Computed values

cubic Ni-Al compound NiAl in Pm-3m, cubic, step along [1-10] on the (110) surface, for the 7-coordinate Al atom (2.98 Å bond cutoff), (4 4 -1) vicinal model, 11.4 Å terrace width, non-reconstructed one-layer step, energetically preferred edge termination in PBEsol halfway between the chemical potential limits, 7-coordinate Al as its lowest-coordinated atom, aluminum surplus of 0.5 atoms per edge repeat referenced to crystal and terraces by PBEsol → displacement u⊥ from the bulk lattice site (normal to the vicinal plane, positive outwards) -0.12 Å, average relative bond-length change Δd/d_bulk -1.5 %
CoSi2, A step (close-packed, with a square microfacet) on the (111) surface, fluorite structure, unreconstructed, terrace ending in a whole Si-Co-Si layer, one layer high, from the vicinal (113) surface with terraces 5.4 Å wide, lowest-energy edge termination in PBEsol at midway chemical potentials, whose least coordinated atom is Si with 5 neighbours, with 1 more Si atom per period than the crystal and its terraces would have, for the Co atom with 7 neighbours within 2.76 Å by PBEsol → displacement u⊥ from the bulk lattice site (normal to the vicinal plane, positive outwards) 0.03 Å, average relative bond-length change Δd/d_bulk -0.9 %, centroid of the occupied d-projected DOS with respect to EF -2.38 eV
cubic Mo in Im-3m, cubic, step along [-111] on the (211) surface, 12-fold coordinated Mo atom (neighbors within 3.25 Å) on the stepped (312) surface with 6.6 Å wide terraces and unreconstructed single-layer steps by PBEsol → displacement u⊥ from the bulk lattice site (normal to the vicinal plane, positive outwards) 0.04 Å, average relative bond-length change Δd/d_bulk -0.7 %, centroid of the occupied d-projected DOS with respect to EF -2.53 eV
W in Im-3m, step along [001] on the (110) surface, unreconstructed, one layer high, from the vicinal (310) surface with terraces 4.5 Å wide, for the W atom with 8 neighbours within 3.28 Å by PBEsol → displacement u⊥ from the bulk lattice site (normal to the vicinal plane, positive outwards) -0.20 Å, average relative bond-length change Δd/d_bulk -3.0 %, centroid of the occupied d-projected DOS with respect to EF -2.28 eV